Formula	Symmetry	System	Theory	Remark	Result
Mo3Al	Pm-3n	-	RPBE	not checked against measurements	Schottky defect formation energy per formula unit (defects far apart) 11.79 eV; antisite pair formation energy (defects far apart) 2.48 eV; Mo Frenkel pair formation energy (defects far apart) 10.07 eV; Al Frenkel pair formation energy (defects far apart) 9.51 eV
RhSi	Pnma	-	RPBE	not checked against measurements	Schottky defect formation energy per formula unit (defects far apart) 3.92 eV; antisite pair formation energy (defects far apart) 5.69 eV; Rh Frenkel pair formation energy (defects far apart) 4.97 eV; Si Frenkel pair formation energy (defects far apart) 4.74 eV
CaAl$_{2}$	Fd-3m	-	DFT (PBEsol)	not checked against measurements	Schottky defect formation energy per formula unit (defects far apart) 4.29 eV; antisite pair formation energy (defects far apart) 2.97 eV; Al Frenkel pair formation energy (defects far apart) 4.28 eV; Ca Frenkel pair formation energy (defects far apart) 6.34 eV
CaAl$_{4}$	I4/mmm	-	r2SCAN meta-GGA	not checked against measurements	Schottky defect formation energy per formula unit (defects far apart) 3.33 eV; antisite pair formation energy (defects far apart) 3.86 eV; Al Frenkel pair formation energy (defects far apart) 2.74 eV; Ca Frenkel pair formation energy (defects far apart) 4.53 eV
HfAl$_{3}$	I4/mmm	D022 structure	RPBE	not checked against measurements	Schottky defect formation energy per formula unit (defects far apart) 7.63 eV; antisite pair formation energy (defects far apart) 2.93 eV; Al Frenkel pair formation energy (defects far apart) 2.92 eV; Hf Frenkel pair formation energy (defects far apart) 5.31 eV
AlSc	Pm-3m	-	r2SCAN meta-GGA	not checked against measurements	Schottky defect formation energy per formula unit (defects far apart) 1.68 eV; antisite pair formation energy (defects far apart) 1.95 eV; Sc Frenkel pair formation energy (defects far apart) 4.96 eV; Al Frenkel pair formation energy (defects far apart) 4.24 eV
Ni3Si	Pm-3m	-	RPBE	not checked against measurements; uses lower magnetic states in which it wasn't relaxed	Schottky defect formation energy per formula unit (defects far apart) 5.93 eV; antisite pair formation energy (defects far apart) 2.06 eV; Ni Frenkel pair formation energy (defects far apart) 4.39 eV; Si Frenkel pair formation energy (defects far apart) 5.65 eV
AlRu	Pm-3m	-	DFT (PBEsol)	not checked against measurements; uses lower magnetic states in which it wasn't relaxed	Schottky defect formation energy per formula unit (defects far apart) 5.01 eV; antisite pair formation energy (defects far apart) 2.29 eV; Ru Frenkel pair formation energy (defects far apart) 7.08 eV; Al Frenkel pair formation energy (defects far apart) 8.99 eV